Q: What does r2SCAN+rVV10 give for LiCaP (space group P6$_{3}$/mmc, hexagonal)?
A: The ρ is 2.26 g/cm^3, the energy above the lowest-energy combination of other phases is 26 meV per atom and the cohesive energy per atom is 3.64 eV per atom.

Q: What does rev-vdW-DF2 give for monoclinic WO$_{2}$?
A: The formation enthalpy is -2.08 eV per atom.
Experiment gives it a formation enthalpy of -570 kJ/mol (298 K).